First-principles data

## AcHBrI [R3m]
rev-vdW-DF2 results
lattice constant a: 4.319 Å
length of lattice vector c: 22.24 Å